Simulation summary

HSE06 gives a (11-20)-oriented surface of RbBiF<sub>6</sub> (rubidium bismuth fluoride) (R-3, No. 148) (15.7 Å thick) a calculated band gap of 5.29 eV.
PBEsol gives neutral V<sub>Te</sub> in CdHgSeTe (R3m, No. 160) (28-atom supercell) a mean outward shift of the defect site's first shell of neighbours of -0.501 Å and a largest shift of a host atom of 3.024 Å.
rVV10 gives Ge3ZnO4 (Pm) a calculated band gap of 1.26 eV.
HSE06 predicts that a (100)-oriented surface of intermetallic Mg<sub>3</sub>Rh<sub>2</sub>Zn<sub>4</sub> (C2/m, No. 12) (8.3 Å thick) has a work function of 3.70 eV.
BLYP gives a (100)-oriented surface of CdMgSSe (Pmn2<sub>1</sub>, No. 31) (4.2 Å thick) an electron affinity of 3.31 eV.
rev-vdW-DF2 gives YPd5Al2 (I4/mmm) a density of states within about 0.2 eV of the Fermi level of 0.265 states/eV per atom.
MACE-MPA-0 (machine-learned potential) predicts that neutral V<sub>O</sub> (site 1 of 4) in LuScTa<sub>2</sub>O<sub>8</sub> (lutetium scandium tantalum oxide) (C2, No. 5) (24-atom simulation cell, with respect to the elemental phases) has a defect formation energy of 5.90 eV.
r²SCAN gives Cd<sub>2</sub>Hg<sub>6</sub>Se<sub>3</sub>STe<sub>4</sub> (Pm, No. 6) a density of 7.174 g/cm³, a mean distance to the nearest neighbour of 2.694 Å, a lattice constant a of 7.773 Å, a lattice constant b of 4.488 Å, a lattice constant c of 14.88 Å and a β of the conventional cell of 100.1 °.
HSE06 gives intermetallic CaAgBi (P6<sub>3</sub>mc, No. 186) (remark: doubtful: the gap is so narrow that the bands may be crossed or inverted) a calculated smallest direct gap of 0.160 eV.
r²SCAN gives RhNi3 (Pmmn) an energy of formation of 0.02 eV per atom.
r²SCAN predicts that a (010)-oriented surface of Al<sub>4</sub>InAs<sub>3</sub>Sb<sub>2</sub> (Cm, No. 8) (6.3 Å thick) has an ionization potential of 5.39 eV.
PBEsol predicts that intermetallic Ta<sub>3</sub>NbCo<sub>8</sub>Ga<sub>4</sub> (Pm-3m, No. 221) has a volume of 12.7 Å³ per atom.